First-principles data

1. fluorite-type PtGa2 (space group Fm-3m): TPSS (remark: doubtful) D(E) averaged from about 0.4 eV below to about 0.4 eV above EF 0.436 states/eV per atom
2. Nb₂CN (space group Pm, No. 6), W substituting for Nb (site 5 of 8), 1 out of 16: DFT (PBEsol) (remark: doubtful: the cells may differ in a second way, such as a distortion that only some of them made, so their differences needn't come from the stated change) D(E) averaged from about 0.4 eV below to about 0.4 eV above EF 0.384 states/eV per atom
3. W: DFT (PBEsol) D(E) averaged from about 0.4 eV below to about 0.4 eV above EF 0.466 states/eV per atom
4. WV₃C₄ (space group Pm-3m, No. 221): DFT (PBEsol) D(E) averaged from about 0.4 eV below to about 0.4 eV above EF 0.543 states/eV per atom